[HSE] HfZrO4 in No. 7, hydrogen–titanium defect pair (H_i–Ti_Hf), polar orthorhombic structure, Hf and Zr in alternate (001) atomic planes, charge -3, spin quantum number 1, close to C1 point symmetry: total net spin on hydrogen atoms = 0.02 electrons, total net spin on hafnium atoms = 0.02 electrons, total net spin on oxygen atoms = 0.22 electrons, total net spin on titanium atoms = 1.66 electrons, total net spin on zirconium atoms = 0.07 electrons